Calculated properties

Within r2SCAN+rVV10, Bi2CdCs4 in P42/mnm is found to have a mean atomic volume of 54 Å3/atom.